DFT results

1. cluster of 4 tungsten atoms on an octahedrally coordinated (1T) PtSe2 monolayer, most stable three-dimensional or standing geometry: r2SCAN+rVV10 minimum W–W distance within the cluster 2.25 angstrom, minimum distance to surface Se atoms 2.42 angstrom, net atomic charge summed over the cluster, Bader method 1.49 e, net spin magnetization of the cluster by Hirshfeld partitioning 0.0 μ_B, cluster/support interaction energy with the isolated cluster kept at its adsorbed geometry (positive for attraction) 6.35 eV
2. W3/(OH + H)/Si(100)-(2×1) (one pair on each dimer, all OH on the same side of the row), most stable isomer identified, with any surface reaction: r2SCAN+rVV10 (remark: it reacts with the surface, and a lower structure may well be missing) minimum W–W distance within the cluster 2.36 angstrom, minimum distance to surface H atoms 1.83 angstrom, net atomic charge summed over the cluster, Bader method 2.39 e, net spin magnetization of the cluster by Hirshfeld partitioning 1.7 μ_B, cluster/support interaction energy with the isolated cluster kept at its adsorbed geometry (positive for attraction) 9.01 eV
3. 6-atom W cluster on TiN(111), with a full layer of O in the places of the next N, and H on one O in three, most stable three-dimensional or standing geometry: r2SCAN+rVV10 (remark: an idealized termination) minimum W–W distance within the cluster 2.37 angstrom, minimum distance to surface O atoms 2.13 angstrom, net atomic charge summed over the cluster, Bader method 1.58 e, net spin magnetization of the cluster by Hirshfeld partitioning 0.0 μ_B, cluster/support interaction energy with the isolated cluster kept at its adsorbed geometry (positive for attraction) 5.99 eV
4. W_4/α-cristobalite SiO2(101), Cl coverage 4.9 per nm², energetically preferred flat adsorption geometry: r2SCAN+rVV10 minimum W–W distance within the cluster 2.29 angstrom, minimum distance to surface Cl atoms 2.62 angstrom, net atomic charge summed over the cluster, Bader method 0.12 e, net spin magnetization of the cluster by Hirshfeld partitioning 0.0 μ_B, cluster/support interaction energy with the isolated cluster kept at its adsorbed geometry (positive for attraction) 1.13 eV
5. a 6-atom W cluster on a free monolayer of MoS2, with one top S in 16 missing, lowest flat-lying form: r2SCAN+rVV10 (remark: the flat form isn't level) minimum W–W distance within the cluster 2.32 angstrom, minimum distance to surface S atoms 2.40 angstrom, net atomic charge summed over the cluster, Bader method 2.06 e, net spin magnetization of the cluster by Hirshfeld partitioning 0.1 μ_B, cluster/support interaction energy with the isolated cluster kept at its adsorbed geometry (positive for attraction) 8.94 eV
6. W_3 cluster on the clean distorted cubic TaN(100) surface, energetically preferred flat adsorption geometry: DFT (PBEsol) (remark: a soft, vacancy-free slab, unlike the real crystal) minimum W–W distance within the cluster 2.46 angstrom, minimum distance to surface N atoms 1.95 angstrom, net atomic charge summed over the cluster, Bader method 0.17 e, net spin magnetization of the cluster by Hirshfeld partitioning 0.0 μ_B, cluster/support interaction energy with the isolated cluster kept at its adsorbed geometry (positive for attraction) 11.64 eV
7. 2-atom W cluster on β-Si3N4(0001) with 6.0 Si-H and 6.0 NH per nm², most stable isomer identified, with any surface reaction: r2SCAN+rVV10 (remark: it reacts with the surface, and a lower structure may well be missing) minimum W–W distance within the cluster 2.22 angstrom, minimum distance to surface H atoms 1.75 angstrom, net atomic charge summed over the cluster, Bader method 1.33 e, net spin magnetization of the cluster by Hirshfeld partitioning 0.0 μ_B, cluster/support interaction energy with the isolated cluster kept at its adsorbed geometry (positive for attraction) 4.44 eV
8. a 3-atom W cluster on Ta(110), lowest flat-lying form: r2SCAN+rVV10 minimum W–W distance within the cluster 2.53 angstrom, minimum distance to surface Ta atoms 2.48 angstrom, net atomic charge summed over the cluster, Bader method -1.29 e, net spin magnetization of the cluster by Hirshfeld partitioning 0.0 μ_B, cluster/support interaction energy with the isolated cluster kept at its adsorbed geometry (positive for attraction) 14.53 eV
9. a 6-atom W cluster on Cu(111), lowest flat-lying form: r2SCAN+rVV10 minimum W–W distance within the cluster 2.28 angstrom, minimum distance to surface Cu atoms 2.53 angstrom, net atomic charge summed over the cluster, Bader method 0.96 e, net spin magnetization of the cluster by Hirshfeld partitioning 0.1 μ_B, cluster/support interaction energy with the isolated cluster kept at its adsorbed geometry (positive for attraction) 13.87 eV
10. 3-atom W cluster on the bare AlN(10-10) surface, energetically preferred flat adsorption geometry: r2SCAN+rVV10 minimum W–W distance within the cluster 2.33 angstrom, minimum distance to surface N atoms 2.02 angstrom, net atomic charge summed over the cluster, Bader method -0.12 e, net spin magnetization of the cluster by Hirshfeld partitioning 1.6 μ_B, cluster/support interaction energy with the isolated cluster kept at its adsorbed geometry (positive for attraction) 7.46 eV